First-principles data

| compound | symmetry | system | functional | energy in PBEsol above the mixture of its competing phases [meV per atom] |
|---|---|---|---|---|
| CaIr₄Zn₂Ge₂ | I4/mmm | compare: mixture | PBEsol against the same mixture | 45 |